ordered Ga$_{0.5}$Al$_{0.5}$S in No. 187 by HSE06+D3 -> cell volume per atom 22.0 A^3/atom
Sr2CuAg in P4/mmm by HSE06 -> incompressibility 25 GPa